formula & symmetry & method & lowest optical phonon at the zone centre (negative if imaginary) [cm⁻¹] \\
\hline
ZrSiC2 & Pmm2 & rev-vdW-DF2 & 165.3 \\